α-cristobalite SiO2(101) with 4.9 single silanols per nm², band of the C-O stretch of CO bonded to Ru (the higher in wavenumber of 2 such; one mode per cell) at the reacting site after the step Ru(chd)(CO)3 → Ru(chd)(CO)2* + CO (chd = 1,3-cyclohexadiene), 1.6 nm² cell; r²SCAN+rVV10 (remark: the product may have lower forms); ⟨d⟩ of the stretching bonds: 1.163 Å; longitudinal Cartesian force constant between the bonded atoms: 90.8 eV/Å²